DFT results

| Crystal | Space group | Functional | CBM effective mass [m₀] |
|---|---|---|---|
| TlGaUCl6 (thallium gallium uranium chloride) | P-31c, #163 | r2SCAN+U | 43.00 |
| LaAgO2 (lanthanum silver oxide) | P63/mmc, #194 | r2SCAN meta-GGA | 0.83 |
| RbNaTlBi | R3m | r2SCAN+rVV10 | 0.31 |
| BaNi2In8O15 (barium nickel indium oxide) | Cmc21, #36 | r2SCAN+U | 0.25 |
| KLiSnF4 (potassium lithium tin fluoride) | P21/m, #11 | r2SCAN meta-GGA | 1.10 |
| RaGeTeO6 | P-6c2, #188 | r2SCAN meta-GGA | 0.45 |
| C7H7N3O2S | P-1, #2 | r2SCAN+rVV10 | 4.90 |
| Cs3RbCr2Br9 (cesium rubidium chromium bromide) | P-3m1, #164 | r2SCAN+U+rVV10 | 1.10 |
| Cu2CdSiTe2S2 | Fmm2 | r2SCAN meta-GGA | 0.24 |
| bismuth sesquioxide (Bi2O3) | Fdd2, #43 | r2SCAN meta-GGA | 1.10 |
| C9H6O7Sr | P-1, #2 | r2SCAN+rVV10 | 12.00 |
| CsLiZn2Cl6 (cesium lithium zinc chloride) | C2/c, #15 | r2SCAN+rVV10 | 0.53 |
| MnTaV2O8 | Cmmm | r2SCAN+U | 2.20 |
| BaMg(SO4)2 | R-3 | r2SCAN meta-GGA | 0.51 |
| C9H9BN6O3 | P63/m, #176 | r2SCAN+rVV10 | 1.70 |
| K2NaScAs2 | Ibam | r2SCAN+rVV10 | 1.60 |
| BaMg2As2 (barium magnesium arsenide) | Pnma, #62 | r2SCAN+rVV10 | 0.47 |
| K4SiS4 | P42/nmc, #137 | r2SCAN+rVV10 | 0.42 |
| NaCaMnH6 (sodium calcium manganese hydride) | F-43m, #216 | r2SCAN meta-GGA | 3.10 |
| Na2MnBr2Cl2 | Cmmm | r2SCAN+U+rVV10 | 2.10 |
| NaZn(BH4)3 | P21/c | r2SCAN meta-GGA | 1.40 |
| K3AgHf3S8 (potassium silver hafnium sulfide) | R-3m, #166 | r2SCAN meta-GGA | 0.77 |
| Bi2CoFeO6 (bismuth cobalt iron oxide) | P4mm, #99 | r2SCAN+U | 2.60 |
| CsCaAsO4 | P21/m, #11 | r2SCAN meta-GGA | 0.48 |
| BaCaSe2 (barium calcium selenide) | P4/nmm, #129 | r2SCAN+rVV10 | 0.45 |
| BaAgF4 (barium silver fluoride) | I4/mcm, #140 | r2SCAN meta-GGA | 33.00 |
| Rb2PbF6 | P-3m1 | r2SCAN meta-GGA | 1.00 |
| CsKRhCl6 (cesium potassium rhodium chloride) | P312, #149 | r2SCAN+rVV10 | 26.00 |
| Sr2CuO2Se | P4/mmm, #123 | r2SCAN meta-GGA | 1.00 |
| C16H16N2O3S | P-1, #2 | r2SCAN+rVV10 | 20.00 |
| Ca3AsBr3 | Pm-3m | r2SCAN+rVV10 | 0.50 |
| Rb3HgMn2Br9 | P-3m1 | r2SCAN+U+rVV10 | 0.25 |